DFT results

Formula & Symmetry & Case & Functional & Surface energy per unit area [J/m2] \\
\hline
Mg2CuAs2O8(001) slab & P-1 & 12.4 Å film & DFT-HSE06 & 0.43 \\
Ta3W2Mo2(001) slab & P-1 & 11.9 Å film & r²SCAN+rVV10 & 3.81 \\